DFT results

r2SCAN meta-GGA run on UCr6P4 [P-6m2], (11-20) surface, ending in P over 2 Cr finished: surface energy σ = 1.8 J m⁻²
r²SCAN+U run on CsFeBP3O11 [Pnma], (001) surface plane, top layer 2 O, then O finished: surface energy σ = 0.5 J m⁻²
r2SCAN meta-GGA run on NiAs-type MnSb, (10-12) surface plane, top layer Sb, then 2 Mn finished: surface energy σ = 0.7 J m⁻²
r2SCAN meta-GGA run on IrGa3 [P4_2/mnm], (100) surface plane, top layer half a plane of Ga, then 2 Ga and Ir finished: surface energy σ = 1.0 J m⁻²
r2SCAN meta-GGA run on YNi2Si2 [I4/mmm], (103) surface plane, top layer Ni, then Si finished: surface energy σ = 1.6 J m⁻²
r2SCAN meta-GGA run on Gd5In3O [I4/mcm], (102) surface, ending in Gd over In finished: surface energy σ = 1.0 J m⁻²
r2SCAN meta-GGA run on InV3O9 [C2/c], (100) surface plane, top layer half a plane of In, then O finished: surface energy σ = 0.7 J m⁻²
r2SCAN meta-GGA run on y-Y2Si2O7, (103) surface plane, top layer Si (out of SiO2), then half a plane of Y2O3, 2 O (out of SiO2) and SiO2 finished: surface energy σ = 1.4 J m⁻²
r²SCAN+rVV10 run on LiEuSb [Pnma], (101) surface, ending in Sb over 2 Eu finished: surface energy σ = 0.8 J m⁻²
r2SCAN meta-GGA run on Ca(OH)Cl [P6_3mc], (11-20) surface plane, top layer Ca(OH)Cl, then Ca(OH)Cl finished: surface energy σ = 0.6 J m⁻²
r2SCAN meta-GGA run on LaIr2SnP [P4/nmm], (101) surface, ending in La over IrP finished: surface energy σ = 1.4 J m⁻²
r2SCAN meta-GGA run on Y6TeO12 [R-3], (0001) surface plane, top layer 3 O, then 3 O and 3 Y finished: surface energy σ = 1.0 J m⁻²
r2SCAN meta-GGA run on MgB4O7 [Cmcm], (210) surface plane, top layer BO (out of B3O6), then BO, B2O5 (out of B3O6) and Mg finished: surface energy σ = 0.9 J m⁻²
r2SCAN meta-GGA run on Pd5Te [C2/m], (001) surface plane, top layer half a plane of Te, then Pd finished: surface energy σ = 1.2 J m⁻²
r2SCAN meta-GGA run on ThCr2Si2-type PuCo2Si2, (101) surface plane, top layer half a plane of Pu, then Co finished: surface energy σ = 2.1 J m⁻²
r2SCAN meta-GGA run on AgMnS2 [C2/m], (110) surface, ending in S over AgMn finished: surface energy σ = 0.2 J m⁻²